Computed values

Task: estimate the harmonic transition-state theory on optB88-vdW//rev-vdW-DF2 result for the reaction Ru(C2H5)Cp(CO)2* → Ru(cyclo[CCHCHCHCH])(C2H5)(CO)2* + H* on Ru(10-15) precovered with 11.8 H per nm² (cell cross-section 1.69 nm^2) (remark: the same calculation in rev-vdW-DF2 missed its lab check on clean surfaces' barriers; only an estimate, as no saddle converged; may be too fast, as any rise to the separated fragments isn't counted).
Answer: base-10 logarithm of the forward reaction rate constant in s⁻¹ at 200 °C 6.5, base-10 logarithm of the forward reaction rate constant in s⁻¹ at 300 °C 7.5, base-10 logarithm of the forward reaction rate constant in s⁻¹ at 400 °C 8.2 and decadic logarithm of the reactive sticking coefficient at 300 °C in the absence of blocking by the layer 0.0

Q: What does harmonic transition-state theory on RPBE//rev-vdW-DF2 give for the reaction IrF5* → IrF4* + F* on Ir(100)?
A: The base-10 logarithm of the forward reaction rate constant in s⁻¹ at 200 °C is 9.1, the base-10 logarithm of the forward reaction rate constant in s⁻¹ at 300 °C is 9.8, the base-10 logarithm of the forward reaction rate constant in s⁻¹ at 400 °C is 10.3 and the log10 of the site-normalized backward rate constant in s⁻¹ at unit coverages, 300 °C is 7.0.

Q: What does harmonic transition-state theory on RPBE//rev-vdW-DF2 give for the reaction MoO2(acac)2* → MoO2(acac)* + acac* on Mo(321) precovered with 9.0 NH per nm² (1.67 nm² cell, acac: acetylacetonate) (remark: the layer rearranges into a higher form than its reference, and a lower one may exist; the barrier may be far too high, as the path may not begin at the reactant's lowest pose; the surface itself rearranges; the search may have missed a lower arrangement of the layer; only an estimate, as no saddle converged; may be too fast, as any rise to the separated fragments isn't counted)?
A: The base-10 logarithm of the forward reaction rate constant in s⁻¹ at 200 °C is -2.6, the base-10 logarithm of the forward reaction rate constant in s⁻¹ at 300 °C is 0.2 and the base-10 logarithm of the forward reaction rate constant in s⁻¹ at 400 °C is 2.1.

Q: What does harmonic transition-state theory on rev-vdW-DF2 give for the surface dissociation step RuCl4* + * → RuCl3* + Cl* on Al/Ru-terminated RuAl(110) (remark: this method missed its lab check on barriers; it probably has a faster way to split)?
A: The base-10 logarithm of the forward reaction rate constant in s⁻¹ at 200 °C is 7.7, the base-10 logarithm of the forward reaction rate constant in s⁻¹ at 300 °C is 8.6, the base-10 logarithm of the forward reaction rate constant in s⁻¹ at 400 °C is 9.2, the log10 of the site-normalized backward rate constant in s⁻¹ at unit coverages, 300 °C is 10.4 and the reactive sticking coefficient at 300 °C (log10) is 0.0.

Q: What does harmonic transition-state theory on optB88-vdW//rev-vdW-DF2 give for Rh(cod)(Cp)* → Rh(cyclo[CH2CH2CHCHCH2CHCHCH])(Cp)* + H* on Rh(100) (cod: 1,5-cyclooctadiene) (remark: the same calculation in rev-vdW-DF2 missed its lab check on barriers)?
A: The base-10 logarithm of the forward reaction rate constant in s⁻¹ at 200 °C is 3.5, the base-10 logarithm of the forward reaction rate constant in s⁻¹ at 300 °C is 5.1, the base-10 logarithm of the forward reaction rate constant in s⁻¹ at 400 °C is 6.3 and the reactive sticking coefficient at 300 °C (log10) is 0.0.

Q: What does harmonic transition-state theory on RPBE//rev-vdW-DF2 give for SiH3CH3* → CH3* + SiH3* on CH2CHCH2-precovered (3.4 nm⁻²) Co/Si-terminated CoSi(100) (cell cross-section 1.17 nm^2) (remark: the layer rearranges into a higher form than its reference, and a lower one may exist; the reactant is unbound in this method, so this means little)?
A: The base-10 logarithm of the forward reaction rate constant in s⁻¹ at 200 °C is -3.2, the base-10 logarithm of the forward reaction rate constant in s⁻¹ at 300 °C is -0.5 and the base-10 logarithm of the forward reaction rate constant in s⁻¹ at 400 °C is 1.3.